Calculated properties

DFT (PBEsol) gives VNb2C2 (space group R-3m) an elastic stiffness constant C33 of 454.3 GPa, an elastic stiffness constant C44 of 116.8 GPa, an isotropically averaged Drude plasma energy of 4.732 eV, an in-plane Drude plasma frequency of 4.583 eV, a ħω_p,c of 5.019 eV and a product of resistivity and electron mean free path, averaged over directions of 12.41 10⁻¹⁶ Ω m².